First-principles data

| Formula | Case | Method | Remark | Log10 of the backward rate constant in s⁻¹ (300 °C, per site at unit coverages) |
|---|---|---|---|---|
| Mo(CH3)Cl4* + H* -> MoCl4* + CH4* on Mo (111) | - | harmonic transition-state theory on r²SCAN+rVV10//rev-vdW-DF2 | the same calculation in rev-vdW-DF2 missed its lab check on barriers; the path may rise further; only an estimate, as no saddle converged; further bonds break past the saddle | 13.1 |
| Ir(cycloocta-1,5-diene)(C5H5)_ads → Ir(cyclo[CH2CH2CHCHCH2CHCHCH])(C5H5)_ads + H_ads on the (100) facet of iridium | cod: 1,5-cyclooctadiene | harmonic transition-state theory on RPBE//rev-vdW-DF2 | an adsorbate's ring lies on the surface, and has nearly left its metal | -8.9 |